First-principles data

Formula, Symmetry, Case, Theory, Result
Al4CuCoRu2, P4mm, "(110) facet, film thickness 10.5 Å", r²SCAN, D(E) averaged from about 0.2 eV below to about 0.2 eV above E_F 0.511 states/eV per atom; spin polarization near the Fermi level -7.27 %; largest local spin magnetic moment μ_spin 1.105 μB
W4Ti3, Fmm2, "(010) facet, film thickness 11.3 Å", r²SCAN, D(E) averaged from about 0.2 eV below to about 0.2 eV above E_F 1.181 states/eV per atom